Calculated properties

[r2SCAN with spin–orbit coupling] Rb3GeSe3 (C2/m, no. 12): valence spin splitting = 0.00 meV, valence spin splitting coefficient α = 0.00 eV Å, conduction spin splitting = 0.00 meV, conduction spin splitting coefficient α = 0.00 eV Å
[r²SCAN] Pt3PdCa2 (R-3m, no. 166): absorption of a small sphere in water (400 to 700 nm) = 20 μm²/μm³, absorption of a small sphere in water (700 to 1350 nm) = 4.7 μm²/μm³
[r²SCAN] Sr2Sc2Si2O (I4/mmm) (remark: metallic, and in good metals electrons carry most of the heat): bulk over shear modulus = 1.28, longitudinal sound speed = 5.98 km/s, transverse sound speed = 3.70 km/s, mean sound speed = 4.08 km/s, Debye temperature = 431 K, minimum lattice thermal conductivity = 0.94 W/(m K)
[r²SCAN] InSc2Se4 (Cmcm, no. 63): states at the Fermi level = 0.29 per eV per atom
[r2SCAN+rVV10] Tl2Y2HfSe6 (C2/m): mean Bader charge (Tl) = 0.61 e, mean Bader charge (Y) = 1.95 e, mean Bader charge (Hf) = 2.12 e, mean Bader charge (Se) = -1.20 e
[r²SCAN] Al4Pt2La3 (C2/m, no. 12): states at Fermi level with spin-orbit coupling = 0.76 per eV per atom, cohesive energy with spin-orbit coupling = 4.89 eV/atom
[r²SCAN] CuIr2Ta (I4/mmm, no. 139), 193Ir Mössbauer spectrum: isomer shift against Ir metal (Ir) = 0.64 mm/s
[r²SCAN] RhAs2 (Pnnm): states at the Fermi level = 0.29 per eV per atom
[r²SCAN] AlPt7Si2 (I4/mmm, no. 139): mean Bader basin volume (Pt) = 18.8 Å³, mean Bader basin volume (Al) = 5.4 Å³, mean Bader basin volume (Si) = 7.3 Å³
[r2SCAN shifted to the HSE06 gap] Hf2SrF10 (C2/c, no. 15): onset of direct absorption at 1 per μm = 9.26 eV, computed onset above band gap = 0.22 eV, onset of direct absorption at 10 per μm = 9.94 eV, direct absorption at 589 nm = 0.00 per μm, efficiency of an ideal solar cell 0.5 μm thick by direct absorption = 0.0 %
[r2SCAN+rVV10] Er2NCl3 (C2/m, no. 12): hole mass (along b) = 0.81 m_e
[r²SCAN] SrPO3F (P21/c, no. 14): shear modulus = 32.9 GPa, Young's modulus = 83.2 GPa, Poisson ratio = 0.26, density = 3.77 g/cm³, hydrostatic bulk modulus = 55.9 GPa, universal anisotropy index = 0.89